Simulation summary

When a (100) slab of BaIn2P2 in P21/m (In termination above P, from the bulk band edges) is calculated with r2SCAN+rVV10, the electron affinity is 3.86 eV.
When a (11-2) slab of Sr2Ca(BO3)2 in C2/m (O termination above SrO, from the bulk band edges) is calculated with r2SCAN meta-GGA, the electron affinity is 0.33 eV.
When a (101) slab of Y2ScN3 in Immm (YN termination above ScN, from the bulk band edges) is calculated with r2SCAN meta-GGA, the electron affinity is 2.78 eV.
We ran r2SCAN+U on a (10-1) slab of AgMo3O6(PO4)2 in P21/m (Ag (out of AgMo) termination above 2 O, Mo, O, O, O, O, Mo (out of AgMo) and P, from the bulk band edges) and found that its electron affinity is 4.69 eV.
When a (100) slab of PrSiP3 in Pna21 (2 P termination above Si, from the bulk band edges) is calculated with HSE06 hybrid DFT (remark: 4f levels left out), the electron affinity is 4.04 eV.
When a (101) slab of Cs3CoCl5 in I4/mcm (half a layer of Cl termination above Cl and Cs, from the bulk band edges) is calculated with r2SCAN+U+rVV10, the electron affinity is 3.21 eV.
We ran r2SCAN+rVV10 on the (210) surface of rock-salt PbTe in Fm-3m (ending in half a plane of PbTe over PbTe, from the bulk band edges) and found that its electron affinity is 3.77 eV. In experiments on PbTe (Fm-3m), the electron affinity is 4.6 eV.
When the (111) surface of Mg5ZnO6 in C2/m (ending in Mg2O2 over MgZnO2, from the bulk band edges) is calculated with r2SCAN meta-GGA, the electron affinity is 0.77 eV.